Task: estimate the r2SCAN meta-GGA result for the (1 1 0) surface plane of Ru4InPb3O14 (space group C2).
Answer: specific surface energy 0.94 J m-2